{"formula": "PbHgZnS3", "sg": "C2", "xc": "PBEsol", "electron effective mass m* [mₑ]": 0.54}
{"formula": "tetragonal CsSrSb", "sg": "P4/nmm", "xc": "PBEsol", "electron effective mass m* [mₑ]": 0.22}
{"formula": "ScSe2", "sg": "P-1", "case": "sheet, 2 layers", "xc": "r2SCAN+D3(BJ)", "remark": "doubtful", "electron effective mass m* [mₑ]": 0.99}
{"formula": "rhombohedral AgAu3In4O8", "sg": "R-3m", "xc": "r2SCAN", "electron effective mass m* [mₑ]": 0.55}
{"formula": "Na6OTe2", "sg": "P-3m1", "xc": "PBEsol", "electron effective mass m* [mₑ]": 0.19}
{"formula": "rhombohedral Mg2NiPdO6", "sg": "R3", "xc": "r2SCAN", "remark": "doubtful: two programs disagree under PBEsol", "electron effective mass m* [mₑ]": 4.49}
{"formula": "TiVO4", "sg": "C2/m", "xc": "MVS", "remark": "doubtful", "electron effective mass m* [mₑ]": 3.69}
{"formula": "NbSe2Cl2", "sg": "P-1", "case": "sheet, 2 layers", "xc": "BEEF-vdW", "electron effective mass m* [mₑ]": 2.18}
{"formula": "Cu2CoBr4", "sg": "I-42m", "xc": "HISS", "electron effective mass m* [mₑ]": 3.52}
{"formula": "CuAg3Al4O8", "sg": "R-3m", "xc": "r2SCAN", "electron effective mass m* [mₑ]": 0.56}
{"formula": "monoclinic Ga4BNP4", "sg": "Cm", "xc": "PBEsol", "electron effective mass m* [mₑ]": 0.32}
{"formula": "monoclinic SrCa2Mg3O6", "sg": "C2/m", "xc": "PBEsol", "electron effective mass m* [mₑ]": 0.35}
{"formula": "monoclinic Pb5SnTe6", "sg": "C2/m", "xc": "WC", "remark": "doubtful", "electron effective mass m* [mₑ]": 0.13}
{"formula": "cubic Cs2GeBr6", "sg": "Fm-3m", "xc": "r2SCAN+SOC", "electron effective mass m* [mₑ]": 0.52}
{"formula": "monoclinic Zn3SnSi2O9", "sg": "C2", "xc": "LMBJ", "electron effective mass m* [mₑ]": 0.62}
{"formula": "BaSrNb4O12", "sg": "P2/m", "xc": "PBEsol", "electron effective mass m* [mₑ]": 0.79}
{"formula": "rhombohedral Sr2BiSbO6", "sg": "R3", "xc": "PBEsol+D3(BJ)", "electron effective mass m* [mₑ]": 0.94}
{"formula": "SrScAgSeTe2", "sg": "Cmcm", "xc": "r2SCAN", "electron effective mass m* [mₑ]": 0.61}
{"formula": "cubic IrPTe", "sg": "P2_13", "xc": "PBEsol", "electron effective mass m* [mₑ]": 0.57}
{"formula": "trigonal RbLiPdF6", "sg": "P312", "xc": "PBEsol", "remark": "doubtful", "electron effective mass m* [mₑ]": 6.14}
{"formula": "Hf2SnS4Se2", "sg": "Cm", "case": "sheet, 1 layer", "xc": "mTASK", "electron effective mass m* [mₑ]": 0.49}
{"formula": "orthorhombic ZnSnP2", "sg": "Fdd2", "xc": "r2SCAN", "electron effective mass m* [mₑ]": 0.10}
{"formula": "rhombohedral Be3HgTeS3", "sg": "R3m", "xc": "LDA", "electron effective mass m* [mₑ]": 0.19}
{"formula": "BeTlSbCl6", "sg": "P3", "case": "sheet, 1 layer", "xc": "LDA", "electron effective mass m* [mₑ]": 4.54}
{"formula": "BaMgS2", "sg": "Pnma", "xc": "PBEsol", "electron effective mass m* [mₑ]": 0.49}
{"formula": "monoclinic Be2Ge2PSb3", "sg": "C2", "xc": "HSE06", "electron effective mass m* [mₑ]": 0.28}
{"formula": "InGa2Al3P6", "sg": "R3", "xc": "PBEsol", "electron effective mass m* [mₑ]": 0.29}
{"formula": "monoclinic Mo3TeSSe4", "sg": "Cm", "xc": "r2SCAN+D3(BJ)", "remark": "doubtful", "electron effective mass m* [mₑ]": 0.63}
{"formula": "monoclinic Na2MgZrSe4", "sg": "P2/m", "xc": "PBEsol", "remark": "doubtful", "electron effective mass m* [mₑ]": 0.42}
{"formula": "CaMg2S3", "sg": "Immm", "xc": "SCAN+rVV10", "electron effective mass m* [mₑ]": 0.45}
{"formula": "PbN3Br", "sg": "Pnma", "xc": "r2SCAN", "remark": "doubtful", "electron effective mass m* [mₑ]": 0.65}
{"formula": "Be4Si3GeP2Sb2As4", "sg": "P1", "xc": "r2SCAN", "remark": "doubtful: the gap is so narrow that the bands may be inverted", "electron effective mass m* [mₑ]": 0.14}